crystal	symmetry	case	method	remark	result
tetragonal intermetallic Ru2IrCo	I4/mmm, no. 139	-	DFT-LDA	-	density of states within about 0.4 eV of the Fermi energy 1.279 states/eV per atom
Pd2CoNiGe2Si2	Pm	2 + 2 superlattice	DFT-LDA	doubtful: the average over energy may be far from the value at the Fermi level itself, and can even change the other way	density of states within about 0.4 eV of the Fermi energy 0.315 states/eV per atom
hexagonal chromium molybdenum nitride CrMoN2	P63/mmc, no. 194	-	DFT (PBE)	-	density of states within about 0.4 eV of the Fermi energy 0.600 states/eV per atom
tetragonal intermetallic Mn2FePdNi4	P-4m2, no. 115	(1,1) superlattice	DFT (PBEsol)	-	density of states within about 0.4 eV of the Fermi energy 1.158 states/eV per atom; spin polarisation of the electronic states near the Fermi level -11.25 %; highest spin magnetic moment among all atomic sites 3.186 μ_B
vacancy-ordered double perovskite Cs2WCl6	-	-	r2SCAN meta-GGA	doubtful	density of states within about 0.4 eV of the Fermi energy 0.811 states/eV per atom
hexagonal intermetallic WRu2Co	P-6m2, no. 187	-	revPBE	-	density of states within about 0.4 eV of the Fermi energy 1.146 states/eV per atom; spin polarisation of the electronic states near the Fermi level -8.23 %; highest spin magnetic moment among all atomic sites 1.600 μ_B
tetragonal ordered Cd0.5Hg0.5O	P4/mmm, no. 123	(1,1) superlattice	r2SCAN meta-GGA	doubtful: the average over energy may be far from the value at the Fermi level itself, and can even change the other way	density of states within about 0.4 eV of the Fermi energy 0.106 states/eV per atom
Heusler Co2FeSi	-	-	r2SCAN meta-GGA	doubtful	density of states within about 0.4 eV of the Fermi energy 0.257 states/eV per atom; spin polarisation of the electronic states near the Fermi level 15.79 %